Calculated properties

At the PET-OMAD-S (machine-learned potential) level, rhombohedral AuNbN2 (R-3m) shows a bulk modulus of 205 GPa.
According to EAM (force field), monoclinic Ag7Cu (C2/m) has a bulk modulus of 110 GPa.
At the DFT-PBEsol level, hexagonal MoC (P-6m2) (in the VC lattice) shows a bulk modulus of 594 GPa.
At the DFT-r2SCAN level, hexagonal LaAu5 (P6/mmm) shows a bulk modulus of 120 GPa.
At the PET-OMat-S (machine-learned potential) level, Co3AgPt2Sb6 (R-3) shows a bulk modulus of 111 GPa.
According to DFT-PBEsol, cubic CsBi2 (Fd-3m) has a bulk modulus of 33 GPa.
At the HISS level, tetragonal GdSc2ZnN (P4/mmm) shows a bulk modulus of 104 GPa.
According to SevenNet-0 (machine-learned potential), rhombohedral KUF6 (R-3) has a bulk modulus of 14 GPa.
According to DFT-PBEsol, cubic Co3Ge (Pm-3m) has a bulk modulus of 148 GPa.
At the PET-MAD-S 1.6 (machine-learned potential) level, trigonal Sn2GeSeTe2 (P3m1) shows a bulk modulus of 28 GPa.
According to GFN1-xTB (tight binding), B4P3As (I-42m) has a bulk modulus of 159 GPa.
According to DFT-r2SCAN, trigonal Cd6TeS5 (P31m) has a bulk modulus of 57 GPa.
At the PET-OMAD-S (machine-learned potential) level, tetragonal Au7Al (I4/mmm) shows a bulk modulus of 156 GPa.
At the DFT-HSE06 level, hexagonal VB2 shows a bulk modulus of 314 GPa. Experiment gives VB2 (P6/mmm) a bulk modulus of 322 GPa.
According to DFT-r2SCAN, orthorhombic TaGe (Immm) has a bulk modulus of 172 GPa.
At the PET-OMAD-S (machine-learned potential) level, tetragonal Pt3AgGa2 (P4/mmm) shows a bulk modulus of 178 GPa.
At the PET-OMat-S (machine-learned potential) level, cubic TaSTe (F-43m) (remark: doubtful: the cell is unstable against strain in DFT) shows a bulk modulus of 57 GPa.
At the PET-OMat-S+D3(BJ) (machine-learned potential) level, LiVRhTl (F-43m) shows a bulk modulus of 150 GPa.
According to SevenNet-l3i5 (machine-learned potential), tetragonal BaPbRuGe2 (I4mm) has a bulk modulus of 68 GPa.
According to DFT-PBEsol, cubic ReMn2Ga (Fm-3m) has a bulk modulus of 283 GPa.
At the DFT-r2SCAN level, tetragonal V5CuFe4 (P4/mmm) (remark: doubtful: it relaxed to a cell whose proportions differ from the given one's by over 8%) shows a bulk modulus of 115 GPa.
At the DFT-PBEsol level, VCrP (P-31m) shows a bulk modulus of 123 GPa.
According to PET-MAD-S 1.6 (machine-learned potential), rhombohedral PbSn4Te5 (R-3m) has a bulk modulus of 38 GPa.
At the DFT-PBEsol level, trigonal Hf2C (P-3m1) shows a bulk modulus of 142 GPa.
At the DFT-r2SCAN level, LaAsO4 (I41/amd) shows a bulk modulus of 119 GPa.
At the SevenNet-l3i5 (machine-learned potential) level, trigonal Ga6P2AsSb3 (P3m1) shows a bulk modulus of 50 GPa.
At the HSE06+D3(BJ) level, tetragonal Y2OS2 (P4/nmm) (in the Bi2OS2 lattice) shows a bulk modulus of 70 GPa.
According to DFT-PBEsol, trigonal NaMgSbI6 (P312) has a bulk modulus of 15 GPa.
According to DFT-PBEsol, Ni has a bulk modulus of 232 GPa. Experiment gives Ni (Fm-3m) a bulk modulus of 183 GPa (polycrystal, 293 K).
According to DFT-PBEsol, tetragonal TaSiP (P4/nmm) has a bulk modulus of 191 GPa.
According to MACE-MPA-0 (machine-learned potential), orthorhombic Ag2HgSiS4 (Pmn21) has a bulk modulus of 50 GPa.
According to DFT-PBEsol, monoclinic TaPt5 (C2/m) has a bulk modulus of 286 GPa.